orthorhombic Sn2NiCu5 (Pmm2, orthorhombic) (under uniaxial strain of +1.6% in the [010] direction) was studied in PBE, where its density of states N(E) averaged over approximately E_F ± 0.2 eV equals 0.361 states/eV per atom, its strain energy equals 1.411 meV/atom and its axial stress under uniaxial loading (tensile positive) equals 1.902 GPa.